Computed values

Task: estimate the transition-state theory on RPBE//r²SCAN+rVV10 result for the reaction CH3Cl(g) → CH3* + Cl* (dissociative adsorption) at the two atoms of one dimer (bare Si and bare Si) on otherwise H-terminated 3C-SiC(001)-(2×1) surface (cell cross-section 1.52 nm² parallel to the surface) (remark: r2SCAN+rVV10 missed its lab check on barriers).
Answer: log₁₀ of the rate of crossing the barrier from the gas, per free site, in s⁻¹, at p = 1 Torr and T = 1100 °C 1.7, log₁₀ of the rate of crossing the barrier from the gas, per free site, in s⁻¹, at p = 1 Torr and T = 1350 °C 2.1 and log₁₀ of the rate of crossing the barrier from the gas, per free site, in s⁻¹, at p = 1 Torr and T = 1600 °C 2.4

Task: estimate the binary-encounter-Bethe (BEB) theory on G0W0 levels//ωB97X-D3(BJ) result for gaseous ScMe (name: methylscandium) (remark: not checked against measurements; spin-contaminated).
Answer: electron collisional ionisation rate coefficient in a Maxwellian plasma with kT_e = 2 eV 2.1e-15 m³/s, electron collisional ionisation rate coefficient in a Maxwellian plasma with kT_e = 3 eV 8.3e-15 m³/s, electron collisional ionisation rate coefficient in a Maxwellian plasma with kT_e = 5 eV 3e-14 m³/s and electron collisional ionisation rate coefficient in a Maxwellian plasma with kT_e = 10 eV 9.7e-14 m³/s

Task: estimate the HSE06 ΔSCF on r²SCAN+rVV10 geometries result for a Ga atom (in C4H10Ga; bonded to 2 C, and to 2 O of the surface) of the adsorbed product of the step O-H* + GaEt3 → O-GaEt2* + C2H6 on (111) facet of In$_{2}$O$_{3}$ in the bixbyite structure, hydroxylated to 3.4 bridging OH per nm² (areal coverage of 0.56 per square nanometer) (remark: not checked against measurements; the product may have lower forms).
Answer: Ga 2p3/2 CLS relative to gas-phase GaEt3 reference (Ga bonded to 3 C) -1.83 eV

Q: What does DD-r²SCAN give for the point defect $\mathrm{Nb_{Ga}}$ in wurtzite gallium mononitride (energetically preferred configuration in each charge state) (remark: not checked against measurements)?
A: The defect relaxation volume in charge state +1 at E$_{F}$ = E$_{VBM}$ is 6.1 Å^3, the relaxation volume for q = +1, E$_{F}$ at the CBM is 12.1 Å^3, the rate of change of the formation energy with equibiaxial tensile strain in (001), charge +1, Fermi level at the top of the valence band is -194 meV/%, the strain sensitivity of the defect formation energy under [100] uniaxial tensile stress, signed minimum over orientations (q = +1, Fermi level at VBM) is -74 meV/% and the formation energy change per unit tensile strain under [100] uniaxial stress, highest value over orientations, q = +1, E$_{F}$ at the valence band maximum is -49 meV/%.

Task: estimate the transition-state theory on PBEsol result for an isolated W adatom on Al(111) under 1.5% biaxial compressive strain (remark: not checked against measurements; the adatom is metastable, as it's lower once it enters or rearranges the surface; the prefactor is assumed, and may be tenfold off).
Answer: adatom-surface atom exchange rate per path at 25 °C 53 s⁻¹, adatom-surface atom exchange rate per path at 100 °C 11000 s⁻¹, adatom-surface atom exchange rate per path at 250 °C 5.3e+06 s⁻¹ and adatom-surface atom exchange rate per path at 400 °C 1.8e+08 s⁻¹

Task: estimate the r2SCAN result for an In atom (bonded to 5 O; 3.12 Å from the defect) at an O vacancy with one H 2.8 Å away (charge -1; as H on metal; the missing O was bonded to 2 Ga and 2 Zn; the metals nearest to the vacant site are Ga at 1.5 Å, Ga at 1.6 Å, Zn at 2.5 Å, Zn at 2.8 Å and Ga at 3.6 Å) in low-density a-InGaZnO$_{4}$ (ρ = 5.24 g/cm³) (remark: not checked against measurements; a learned potential made the glass; metals trap two of the electrons, and in HSE06 such forms are almost never as stable as charge +1; without the cell's charged background, about 0.2 eV higher per unit of positive charge; with the core hole its sign may differ).
Answer: In 1s XPS binding energy shift (initial-state approximation) referenced to the mean of all In sites in the defect-free film -0.32 eV and initial-state ΔBE(In 1s) vs. the same atom without the defect 0.09 eV

Q: What does r²SCAN with HSE06 band edges give for the point defect $\mathrm{W_{Al}}$ in rhombohedral lanthanum aluminium oxide (remark: spin-orbit coupling matters here, and is left out; less sure for a partly filled d or f shell; r2SCAN misplaces the host's 4f levels; a charge may not be stable; the host's gap may be too narrow)?
A: The acceptor ionization energy (1-/0) is 5.25 eV and the (1-/0) charge transition level below the CBM is 0.07 eV.

Task: estimate the HSE06 ΔSCF on r²SCAN geometries result for the ($\mathrm{V_{Hf}}$ + $\mathrm{Ta_{Hf}}$) complex in HfZrO$_{4}$ (hafnium zirconate) (Pc) (polar orthorhombic phase, Hf and Zr in alternate (001) planes, charge -1, atom: Hf with 6 O at 2.01 to 2.22 Å, 3.9 Å from the defect) (remark: such values missed their lab check, which had only other elements; the frozen core may make Hf's shifts 10 to 20% too large).
Answer: ΔBE(Hf 4f) vs. defect-free bulk -0.01 eV

Q: What does BEEF-vdW on rescaled rev-vdW-DF2 geometries give for Zn substituting for one Si atom in the outermost layer of the Si/Ti-terminated C54-TiSi$_{2}$(131) surface (axes chosen so that a < b < c) (remark: the same calculation in rev-vdW-DF2 missed its lab check on pure metals)?
A: The E$_{sub}$ (Zn replacing Si, solid Zn and Si as references) is 0.49 eV and the segregation energy E$_{seg}$ with respect to the same type of site at a depth of 4.6 Å (negative if this site is favoured) is -0.65 eV.

Task: estimate the B2GP-PLYP-D3(BJ)//ωB97X-D3(BJ) result for gaseous Mn(NH2)(CO)3 (name: amidotricarbonylmanganese) (remark: not checked against measurements; spin-contaminated).
Answer: electron affinity at the fixed neutral geometry 0.49 eV

Q: What does r2SCAN give for the point defect $\mathrm{Ta_{i}}$ in zinc-blende gallium monoarsenide (F$\bar{4}$3m) (energetically preferred configuration in each charge state) (remark: one charge would lose its carrier to a band)?
A: The (0/1+) charge transition level above the VBM is 1.01 eV, the pressure coefficient of the energy separation from the VBM up to the (+1/0) level is -8 meV/GPa and the pressure dependence of the (+1/0) level depth below E$_{C}$, d(E$_{C}$ − E$_{T}$)/dP is 118 meV/GPa.

Q: What does LDA on r²SCAN+rVV10 geometries give for a free-standing (001) film of 6 cation layers cut from polar orthorhombic (Pca21) ZrO2 (polar axis c, 1×2 cell, with 2 × (OH⁻ added on the positive face and H⁺ added on the negative face), doped with 2 Gd for Zr and 1 O vacancy per 53 Å² cell, dopants in the outermost cation layer at the polarization's negative face) (remark: not checked against measurements; includes a lasting rearrangement of the host)?
A: The solution energy E$_{sol}$ referenced to C-type Gd$_{2}$O$_{3}$ and monoclinic ZrO$_{2}$ is -0.474 eV per Gd.